First-principles data

Compound, Space group, Case, Functional, Remark, Result, expt.
CsMg4P3, P4/mmm, -, PBEsol, -, atomic volume 24.6 Å³/atom, -
InCuSc2, P4/mmm, -, r2SCAN+SOC, -, density of electronic states g(E) within roughly 0.2 eV on either side of the Fermi level 0.664 states/eV per atom; avg. Fermi velocity v_F 3.725 10⁵ m/s, -
CuHg2AlS4, I-4, -, r2SCAN, -, lowest zone-center optical phonon frequency (negative if imaginary) 36.42 1/cm; average κ_L at 300 K 0.985 W/(m·K); lattice thermal conductivity perpendicular to the c axis at 300 K 1.015 W/(m·K); mean κ_lat of the monoisotopic crystal at T = 300 K 0.987 W/(m·K), -
Pb5SrTe6, C2/m, -, r2SCAN, -, orientationally averaged effective hole mass (harmonic average) 0.224 mₑ, -
ordered GaP0.4As0.6, R3m, -, PET-MAD-S 1.6 (machine-learned potential), -, formation energy from the elements -0.47 eV atom⁻¹, -
alpha-B, R-3m, "+2.4% biaxial strain in the (0001) plane, other dimensions held", r2SCAN+D4, -, calculated minimum direct energy gap 2.494 eV, "B (amorphous): smallest direct gap 1.38 eV (film, from spectral dependence of imaginary permittivity, optical constants)"
Hf3ScTi4P4, I4mm, -, MACE-MPA-0 (machine-learned potential), without LO-TO splitting, maximum zone-center phonon frequency (no LO-TO splitting) 339 1/cm, -
ordered Ca0.5Sr2.5As2, P-3m1, -, PET-MAD-S 1.6 (machine-learned potential), without LO-TO splitting, maximum zone-center phonon frequency (no LO-TO splitting) 176 1/cm, -
Mg2CdS2O, Cm, -, r2SCAN, -, atomic volume 19.4 Å³/atom, -
Ta2WSiC4, P3m1, -1.6% biaxial strain in the (0001) plane, PBEsol, -, calculated energy gap 0.00 eV, -
Al2RuTi3, P4/mmm, -, MACE-MPA-0 (machine-learned potential), -, single-crystal elastic constant C44 71.43 GPa; Poisson's ratio (Voigt–Reuss–Hill average) 0.317; longitudinal wave velocity of the polycrystalline aggregate 5.922 km/s; polycrystalline transverse sound velocity 3.066 km/s; Debye temperature Θ_D from the average sound velocity 406.6 K, -
tetragonal perovskite NbKO3, -, "-4.5% uniaxial strain along [001], other dimensions held", PET-MAD-S 1.6 (machine-learned potential), -, E(ε) − E(0) 14.48 meV per atom; stress along the uniaxial loading direction (positive for tension) -5.181 GPa, -